Computed values

wurtzite AlN with Ca on 16.7% of the cation sites and Zr on 16.7% of the cation sites ((0001) film at -1% biaxial strain, one quasi-random Al32Ca8Zr8N48 cell) was studied in r²SCAN+rVV10, where its ⟨u⟩ equals 0.3855.
The band of the skeletal bend at Al bonded to four O (mixed with the Ga-O stretch of O bonded to Al, Ga and Zn; the higher in wavenumber of 2 such; one mode per cell) at the reacting site after the step O-AlMe(OiPr)* + H2O → O-Al(OH)(OiPr)* + CH4 (earlier: AlMe2(OiPr) monomer binds at O-H and loses Me as CH4) on a-InGaZnO$_{4}$ (6.9 OH/nm²) (simulation cell of 1.2 nm²) was studied in DFT-PBEsol (remark: not checked against measurements; one small patch, and a learned potential made the glass; the product may have lower forms; less sure, as it couples to atoms that were held), where its IR intensity per cell with the field normal to the surface equals 36 km/mol.